Computed values

BaYAgO3 [P2_1/m], at a temperature of 600 K by r²SCAN => cubic anharmonic force as a percentage of the harmonic force at classical thermal displacements 27, percentage of the inverse lifetime of heat-carrying phonons due to four-phonon collisions 19, 100 × κC/(κP + κC) 20
MgZn2F6 [P-31m], at a temperature of 600 K by r²SCAN => cubic anharmonic force as a percentage of the harmonic force at classical thermal displacements 29, percentage of the inverse lifetime of heat-carrying phonons due to four-phonon collisions 13, 100 × κC/(κP + κC) 21
K2BaTa2O7 [I4/mmm], at a temperature of 600 K by r²SCAN => cubic anharmonic force as a percentage of the harmonic force at classical thermal displacements 21, percentage of the inverse lifetime of heat-carrying phonons due to four-phonon collisions 18, 100 × κC/(κP + κC) 18
Ba3LaYS6 [R-3c], at 600 K by r2SCAN+rVV10 => cubic anharmonic force as a percentage of the harmonic force at classical thermal displacements 23, percentage of the inverse lifetime of heat-carrying phonons due to four-phonon collisions 9, 100 × κC/(κP + κC) 26
SrCaTeSe [R3m], at 300 K by r2SCAN+rVV10 => cubic anharmonic force as a percentage of the harmonic force at classical thermal displacements 19, percentage of the inverse lifetime of heat-carrying phonons due to four-phonon collisions 10, 100 × κC/(κP + κC) 1
r-TiAl2, at a temperature of 600 K by r²SCAN => cubic anharmonic force as a percentage of the harmonic force at classical thermal displacements 18, percentage of the inverse lifetime of heat-carrying phonons due to four-phonon collisions 16, 100 × κC/(κP + κC) 6
HgZnTe2 [P-4m2], at a temperature of 300 K by r2SCAN+rVV10 => cubic anharmonic force as a percentage of the harmonic force at classical thermal displacements 23, percentage of the inverse lifetime of heat-carrying phonons due to four-phonon collisions 32, 100 × κC/(κP + κC) 5
La(CN2)Cl [P2_1/m], at a temperature of 300 K by r²SCAN => cubic anharmonic force as a percentage of the harmonic force at classical thermal displacements 15, percentage of the inverse lifetime of heat-carrying phonons due to four-phonon collisions 7, 100 × κC/(κP + κC) 5
Nd4N2Te3 [Pnma], at a temperature of 600 K by r2SCAN+rVV10 => cubic anharmonic force as a percentage of the harmonic force at classical thermal displacements 22, percentage of the inverse lifetime of heat-carrying phonons due to four-phonon collisions 9, 100 × κC/(κP + κC) 34
K3Eu(PO4)2 [P2_1/m], at a temperature of 300 K by r²SCAN => cubic anharmonic force as a percentage of the harmonic force at classical thermal displacements 15, percentage of the inverse lifetime of heat-carrying phonons due to four-phonon collisions 18, 100 × κC/(κP + κC) 28
CaBi2Se4 [R-3m], at 600 K by r2SCAN+rVV10 => cubic anharmonic force as a percentage of the harmonic force at classical thermal displacements 29, percentage of the inverse lifetime of heat-carrying phonons due to four-phonon collisions 14, 100 × κC/(κP + κC) 15
La2TiO5 [Pnma], at a temperature of 300 K by r²SCAN => cubic anharmonic force as a percentage of the harmonic force at classical thermal displacements 14, percentage of the inverse lifetime of heat-carrying phonons due to four-phonon collisions 13, 100 × κC/(κP + κC) 20
BaTe2O6 [Cmcm], at a temperature of 300 K by r²SCAN => cubic anharmonic force as a percentage of the harmonic force at classical thermal displacements 15, percentage of the inverse lifetime of heat-carrying phonons due to four-phonon collisions 16, 100 × κC/(κP + κC) 19
Ba3Pt2O9 [R-3c], at 300 K by r²SCAN => cubic anharmonic force as a percentage of the harmonic force at classical thermal displacements 17, percentage of the inverse lifetime of heat-carrying phonons due to four-phonon collisions 10, 100 × κC/(κP + κC) 8
NbS2F2 [P-1], at 300 K by r2SCAN+rVV10 => cubic anharmonic force as a percentage of the harmonic force at classical thermal displacements 15, percentage of the inverse lifetime of heat-carrying phonons due to four-phonon collisions 6, 100 × κC/(κP + κC) 1
CeNF [P4/nmm], at 300 K by r²SCAN => cubic anharmonic force as a percentage of the harmonic force at classical thermal displacements 12, percentage of the inverse lifetime of heat-carrying phonons due to four-phonon collisions 7, 100 × κC/(κP + κC) 3
Ba2SrFe2O6 [I4/mmm], at a temperature of 300 K by r2SCAN+U => cubic anharmonic force as a percentage of the harmonic force at classical thermal displacements 17, percentage of the inverse lifetime of heat-carrying phonons due to four-phonon collisions 4, 100 × κC/(κP + κC) 6
MgScMoO4 [Imma], at 300 K by r2SCAN+U => cubic anharmonic force as a percentage of the harmonic force at classical thermal displacements 16, percentage of the inverse lifetime of heat-carrying phonons due to four-phonon collisions 3, 100 × κC/(κP + κC) 1
triclinic magnesium pyroborate, at a temperature of 300 K by r²SCAN => cubic anharmonic force as a percentage of the harmonic force at classical thermal displacements 13, percentage of the inverse lifetime of heat-carrying phonons due to four-phonon collisions 8, 100 × κC/(κP + κC) 5
Y3CrO6 [R-3], at 600 K by r2SCAN+U => cubic anharmonic force as a percentage of the harmonic force at classical thermal displacements 20, percentage of the inverse lifetime of heat-carrying phonons due to four-phonon collisions 4, 100 × κC/(κP + κC) 10
BaAu2S2 [I4_1/amd], at a temperature of 300 K by r2SCAN+rVV10 => cubic anharmonic force as a percentage of the harmonic force at classical thermal displacements 24, percentage of the inverse lifetime of heat-carrying phonons due to four-phonon collisions 20, 100 × κC/(κP + κC) 10
PdAlCr4S8 [I-4m2], at a temperature of 600 K by r²SCAN => cubic anharmonic force as a percentage of the harmonic force at classical thermal displacements 23, percentage of the inverse lifetime of heat-carrying phonons due to four-phonon collisions 9, 100 × κC/(κP + κC) 5
ThGeO4 [I41/amd], at 600 K by r²SCAN => cubic anharmonic force as a percentage of the harmonic force at classical thermal displacements 20, percentage of the inverse lifetime of heat-carrying phonons due to four-phonon collisions 8, 100 × κC/(κP + κC) 8
LiCaAlN2 [P2_1/c], at a temperature of 300 K by r²SCAN => cubic anharmonic force as a percentage of the harmonic force at classical thermal displacements 14, percentage of the inverse lifetime of heat-carrying phonons due to four-phonon collisions 7, 100 × κC/(κP + κC) 5